Computed values

ZrN [P-62m] by r2SCAN -> theoretical density 6.628 g/cm3, average distance from each atom to its closest neighbor 2.218 angstrom, lattice parameter along the a axis 5.475 angstrom, c 3.047 angstrom, average N-site bond length (5 nearest neighbors) 2.248 angstrom; vs experiment: ZrN (cubic, Fm-3m): density 7.09 g/cm³ (298 K)
TaCuSn [P6₃/mmc] by r2SCAN -> theoretical density 11.95 g/cm3, average distance from each atom to its closest neighbor 2.691 angstrom, lattice parameter along the a axis 4.513 angstrom, c 5.723 angstrom, average Ta-site bond length (14 nearest neighbors) 2.957 angstrom
Ag2PbS3 [Cmc21] by PBEsol -> theoretical density 5.851 g/cm3, average distance from each atom to its closest neighbor 2.485 angstrom, lattice parameter along the a axis 12.37 angstrom, length of lattice vector b 7.079 angstrom, c 6.730 angstrom, average Pb-site bond length (4 nearest neighbors) 2.573 angstrom
Ba4RhAsBrCl [P2/m] by r2SCAN -> theoretical density 4.861 g/cm3, average distance from each atom to its closest neighbor 3.190 angstrom, lattice parameter along the a axis 8.010 angstrom, length of lattice vector b 4.637 angstrom, c 8.196 angstrom, β (conventional cell) 109.0 °
SbAlNP [P222₁] by r2SCAN -> theoretical density 4.367 g/cm3, average distance from each atom to its closest neighbor 2.149 angstrom, lattice parameter along the a axis 5.045 angstrom, length of lattice vector b 5.636 angstrom, c 5.182 angstrom, average Sb-site bond length (4 nearest neighbors) 2.521 angstrom
WVRh₆ [P-6m2] by r2SCAN -> theoretical density 12.87 g/cm3, average distance from each atom to its closest neighbor 2.663 angstrom, lattice parameter along the a axis 5.427 angstrom, c 4.311 angstrom, average V-site bond length (12 nearest neighbors) 2.686 angstrom
RbYTe2 [R3m] by r2SCAN -> theoretical density 4.714 g/cm3, average distance from each atom to its closest neighbor 3.246 angstrom, lattice parameter along the a axis 4.501 angstrom, c 25.88 angstrom, average Rb-site bond length (6 nearest neighbors) 3.673 angstrom
Sn₄ZnTe₅ [I4] by PBEsol -> theoretical density 6.637 g/cm3, average distance from each atom to its closest neighbor 2.926 angstrom, lattice parameter along the a axis 9.707 angstrom, c 6.258 angstrom, average Zn-site bond length (5 nearest neighbors) 2.860 angstrom